Simulation summary

At the PET-OMat-S+D3(BJ) (machine-learned potential) level, PbMg<sub>4</sub>Se<sub>5</sub> in Imm2, #44 shows a frequency of the lowest Γ-point optical mode (negative values denote imaginary frequencies) of 26.45 cm-1.

At the PET-OMAD-S (machine-learned potential) level, Cs<sub>2</sub>TlCl<sub>5</sub> in I4mm, #107 shows a frequency of the lowest Γ-point optical mode (negative values denote imaginary frequencies) of 19.87 cm-1.

According to PBEsol, Zn<sub>2</sub>Ge in Fm-3m, #225 (in the unit cell of Zn<sub>2</sub>Si) has a frequency of the lowest Γ-point optical mode (negative values denote imaginary frequencies) of 146.5 cm-1.

At the PBEsol level, Mg<sub>2</sub>HgSn in Fm-3m, #225 shows a frequency of the lowest Γ-point optical mode (negative values denote imaginary frequencies) of 61.87 cm-1.

According to PET-OMat-S (machine-learned potential), MgBeSn<sub>2</sub>P<sub>2</sub>As<sub>2</sub> in P1, #1 (+3% biaxial strain parallel to (001), zero out-of-plane strain) has a frequency of the lowest Γ-point optical mode (negative values denote imaginary frequencies) of 80.89 cm-1.

According to PBEsol, Cs<sub>2</sub>CaMgAs<sub>2</sub> in P-4m2, #115 has a frequency of the lowest Γ-point optical mode (negative values denote imaginary frequencies) of 51.73 cm-1, a mean clamped-ion dielectric constant of 6.876, a directionally averaged lattice thermal conductivity κ<sub>L</sub> at 300 K of 1.201 W/(m·K), a κ<sub>L</sub> (⊥ c, 300 K) of 1.492 W/(m·K), a phonon thermal conductivity along the c-axis at 300 K of 0.621 W/(m·K) and an orientation-averaged phonon thermal conductivity at 300 K for isotopically pure material of 1.211 W/(m·K).

According to r2SCAN, B2 AuMg in Pm-3m, #221 (+2.25% biaxial strain parallel to (001), zero out-of-plane strain) has a frequency of the lowest Γ-point optical mode (negative values denote imaginary frequencies) of 176.9 cm-1.

At the SevenNet-l3i5 (machine-learned potential) level, Sc<sub>2</sub>YAlN<sub>4</sub> in P3m1, #156 shows a frequency of the lowest Γ-point optical mode (negative values denote imaginary frequencies) of 108.0 cm-1.

According to AM05, Ti2Au in I4/mmm has a frequency of the lowest Γ-point optical mode (negative values denote imaginary frequencies) of 127.1 cm-1.

At the HSEsol level, Mg<sub>3</sub>La in Pm-3m, #221 shows a frequency of the lowest Γ-point optical mode (negative values denote imaginary frequencies) of 127.9 cm-1.

According to PBEsol, Hf<sub>3</sub>Rh<sub>6</sub>Zn<sub>2</sub>Ga in Immm, #71 (pressurized to 10 GPa) has a frequency of the lowest Γ-point optical mode (negative values denote imaginary frequencies) of 87.42 cm-1.

According to HISS, Mn<sub>3</sub>Si in Pm-3m, #221 (in the unit cell of Mn<sub>3</sub>Ge) (remark: doubtful) has a frequency of the lowest Γ-point optical mode (negative values denote imaginary frequencies) of 145.3 cm-1.